DFT results

Ca2Mg3Al (R-3m) | r2SCAN | volumetric mass density 1.903 g/cm³ | average nearest-neighbor distance 3.195 Å | a 6.047 Å | c-axis length 14.89 Å | average nearest-neighbor distance at the 6-coordinate Al site 3.034 Å
BaCaSb2N2 (P-4m2, no. 115) | r2SCAN | volumetric mass density 5.639 g/cm³ | average nearest-neighbor distance 2.399 Å | a 4.218 Å | c-axis length 7.429 Å | average nearest-neighbor distance at the 2-coordinate Sb site 2.180 Å